Computed values

[r2SCAN] monoclinic zirconium oxide in P21/c, oxygen-site carbon next to zirconium-site germanium, charge +2, on the O site with 3 Zr at 2.05 to 2.16 Å, atom: Ge with 3 O at 1.90 to 2.27 Å and 1 C at 1.94 Å, part of the defect: ground-state partial charge on germanium from Bader analysis = 1.15 e
[transition-state theory on rev-vdW-DF2//r2SCAN+rVV10] bare Mo(110), tetrakis(dimethylamido)hafnium adsorbed on a full inhibitor layer of bis(dimethylamino)dimethylsilane (bound by SiMe2(NMe2)2 → SiC6H17N2* + ½ H2; 2.0 per nm²), less one molecule per cell,, 1.54 nm² cell (remark: not checked against measurements; the inhibitors move aside, over an unknown barrier; with estimated vibrations): activation energy for molecular desorption from the Arrhenius equation at 250 °C = 1.14 eV, lg(k_des/s⁻¹), molecular desorption, T = 150 °C = 9.4, lg(k_des/s⁻¹), molecular desorption, T = 250 °C = 12.1
[DD-PBE0 on r2SCAN geometries] aluminum interstitial in amorphous GeO2, charge state +2, E_F at midgap, averaged over the lowest-energy site of each cell (remark: not checked against measurements; a learned potential made the glass): solution energy relative to a free aluminum atom = -6.78 eV
[scalar-relativistic r2SCAN] Ga–In pair (neutral atoms, isolated), lowest state found, positive when the dipole vector (− to +) points toward In: electric dipole moment at an internuclear distance of 2.2 Å = 0.43 D, electric dipole moment at an internuclear distance of 2.4 Å = 0.48 D
[r2SCAN] amorphous 2:3:1 indium-gallium-zinc oxide, O atom (bonded to 1 In and 2 Ga; 3.71 Å from the defect) at an O vacancy (charge 0; the missing O was bonded to 1 In and 2 Ga; nearest metals In at 1.4 Å, Ga at 2.0 Å, Ga at 2.5 Å, Zn at 3.5 Å and Ga at 3.5 Å) (remark: not checked against measurements; a learned potential made the glass; with the core hole its sign may differ): O 1s binding energy shift without final-state effects, relative to the O average in the defect-free film = -0.07 eV, initial-state oxygen 1s core-electron binding energy minus that of the same atom without the defect = 0.10 eV
[ωB97M-V/SMD//B3LYP-D4] aqueous cleavage of the Si-O bond of Si(OSiH3)2(SiH3)-OSiH3 (a cluster model of silicon's native oxide) by OH⁻, with 3 extra explicit water molecules and 1 M etchant, via an associative route (remark: this method missed its lab check): gas-phase electronic energy term in the Gibbs free energy barrier ΔG‡ at 25 °C = -113.4 kJ/mol, continuum solvation contribution to ΔG‡ at 25 °C = 73.0 kJ/mol, zero-point energy contribution to the Gibbs free energy of activation at 25 °C = 16.8 kJ/mol, finite-temperature enthalpy correction to the Gibbs free energy barrier (without ZPVE) at 25 °C = -5.9 kJ/mol, entropic component of the activation free energy (−TΔS, 25 °C) = 70.9 kJ/mol
[HSE06 ΔSCF on r2SCAN geometries] amorphous 3:1:1 indium-gallium-zinc oxide, metal with a share of the trapped electrons at an O vacancy holding one H (charge -1; with two electrons trapped on metals) (remark: not checked against measurements; a learned potential made the glass; without the cell's charged background, about 0.2 eV higher per unit of positive charge; most sites may ionize in a larger cell; some sites include a lasting rearrangement of the glass; most sites are probably less stable than at charge +1): avg. ΔBE(Ga 2p) (5 Ga sites, vs. mean Ga BE of the defect-free film) = -0.45 eV, minimum Ga 2p core-level binding-energy shift over 5 Ga sites (relative to the Ga mean in the defect-free film) = -0.90 eV, Ga 2p chemical shift with respect to the average Ga 2p binding energy in the defect-free film, highest of 5 sites where that atom is gallium = -0.06 eV, avg. ΔBE(In 3d) (10 In sites, vs. mean In BE of the defect-free film) = -0.52 eV, minimum In 3d core-level binding-energy shift over 10 In sites (relative to the In mean in the defect-free film) = -1.07 eV, In 3d chemical shift with respect to the average In 3d binding energy in the defect-free film, highest of 10 sites where that atom is indium = -0.13 eV
[r2SCAN+rVV10] freestanding (-101)-oriented monoclinic Hf0.5Zr0.5O2 (P21/c) thin film with a thickness of 8 cation layers, layered Hf/Zr ordering, 3 adsorbed HF per face, 35 Å² surface cell (remark: not checked against measurements): average nearest-neighbour bond length in cation plane 1 counted inwards from the surface (mean of upper and lower faces) = 2.107 Å, average nearest-neighbour bond length in cation plane 2 counted inwards from the surface (mean of upper and lower faces) = 2.138 Å, average nearest-neighbour bond length in cation plane 3 counted inwards from the surface (mean of upper and lower faces) = 2.135 Å, average nearest-neighbour bond length in cation plane 4 counted inwards from the surface (mean of upper and lower faces) = 2.135 Å
[PBEsol (partly with r2SCAN force constants) + T-matrix and Boltzmann transport] c-boron monophosphide, boron-site molybdenum, q = +1, 2 unpaired spins, without phonon-carrier scattering (remark: the same calculation in r2SCAN missed its lab check on dopants that give free carriers; leaves out scattering by the defect's spin or reorientation; from a small supercell, whose images affect the defect strongly): κ_lat(300 K) at a defect concentration of 1×10¹⁷ cm⁻³ = 489 W/(m K), k_L (300 K, defect conc. 1e18 cm⁻³) = 455 W/(m K), phononic thermal conductivity at 300 K with 1 × 10¹⁹ defects per cubic centimetre = 319 W/(m K), κ_latt(300 K) at a defect concentration of 1×10²⁰ cm⁻³ = 125 W/(m K)
[transition-state theory with Eckart tunneling on r2SCAN-D4//ωB97X-D3(BJ)] gas-phase reaction between BCl3 and SiF2 yielding the insertion product BCl2SiClF2 (remark: the same calculation in ωB97M-V missed its lab check on rates; may be far slower at low pressure): common logarithm of the high-pressure limiting rate coefficient in cm³ molecule⁻¹ s⁻¹ at 100 °C = -14.4, common logarithm of the high-pressure limiting rate coefficient in cm³ molecule⁻¹ s⁻¹ at 200 °C = -14.3, common logarithm of the high-pressure limiting rate coefficient in cm³ molecule⁻¹ s⁻¹ at 300 °C = -14.2, common logarithm of the high-pressure limiting rate coefficient in cm³ molecule⁻¹ s⁻¹ at 400 °C = -14.1
[r2SCAN ΔSCF on r2SCAN+rVV10 geometries] CH3-functionalized a-SiO2 with 4.1 Si-CH3 sites per nm², surface Si atom (bonded to 2 O and C, and to O of the adsorbate; 1.8 Å below the adsorbate-free surface's top heavy atom) beside reacted MeCHO (turned into C3H7O (with CH3 from the slab, on Si)), coverage = 0.69/nm2 (remark: its lab check passed, but had no case like this; one small patch, and a learned potential made the glass; other products may be lower): Si 2p3/2 core ionization energy (relative to the vacuum level of the surface with no adsorbate, calibrated using one experimental peak) = 107.01 eV, Si 2p3/2 chemical shift referenced to the substrate's own Si 2p3/2 line = -1.08 eV, Si 2p3/2 core-level shift excluding final-state screening, relative to the same line of the substrate = -0.97 eV, relaxation contribution to the Si 2p3/2 chemical shift with respect to the substrate peak = -0.11 eV
[r2SCAN] amorphous 4:2:3 indium-gallium-zinc oxide, O atom (bonded to 2 In and 2 Zn; 3.44 Å from the defect) at interstitial H (charge -1; as H on metal; nearest metals Ga at 1.6 Å, Zn at 2.0 Å, In at 2.7 Å, Zn at 3.0 Å and Zn at 3.3 Å) (remark: such values missed their lab check; a learned potential made the glass; usually not the lowest form at this charge; the sign means little, as η is near 1): ¹⁷O QCC (C_Q) = -2.14 MHz, quadrupole asymmetry parameter η = 0.98
[ωB97M-V//ωB97X-D3(BJ)] gas-phase oxidative addition Ir(acac)(cod) + HCl → IrH(acac)(cod)Cl, acac: acetylacetonate, cod: 1,5-cyclooctadiene: Eckart transmission coefficient for the highest-energy transition state at 100 °C = 1.2, Eckart transmission coefficient for the highest-energy transition state at 200 °C = 1.1, Eckart transmission coefficient for the highest-energy transition state at 300 °C = 1.1, Eckart transmission coefficient for the highest-energy transition state at 400 °C = 1.1
[rev-vdW-DF2//r2SCAN+rVV10] a-HfO2 with a surface OH coverage of 6.7 per nm², HfCl4 adsorbed on a full inhibitor layer of pyrrole (bound by pyrrole + OH* → C4H4N* + H2O; 3.3 per nm²), 1.19 nm² supercell (remark: not checked against measurements; one patch of a glass that a learned potential made): E_ads of the molecule (negative = bound) = -0.80 eV
[r2SCAN+rVV10] magnesium- and silicon-codoped wurtzite AlN, with 16.7% and 16.7% of cation sites occupied, respectively, single-domain (0001) epitaxial film, +3% biaxial strain, alloy modeled by one Al32Mg8Si8N48 SQS (remark: not checked against measurements): elastic stiffness coefficient c11 (Voigt notation) = 320 GPa, elastic stiffness coefficient c12 (Voigt notation) = 92 GPa, elastic stiffness coefficient c13 (Voigt notation) = 103 GPa, elastic stiffness coefficient c33 (Voigt notation) = 264 GPa, elastic stiffness coefficient c44 (Voigt notation) = 123 GPa
[PBEsol ΔSCF on r2SCAN+rVV10 geometries] bare rutile SnO2(110), Cl atom (in ClMoO2; bonded to Mo, and to Sn of the surface) of the adsorbed product of the step MoO2Cl2 → MoO2Cl* + Cl*, coverage 0.78 per nm² (remark: not checked against measurements; the product may have lower forms): Cl 2p3/2 binding energy shift relative to Cl bonded to Mo in gas-phase MoO2Cl2 = -1.23 eV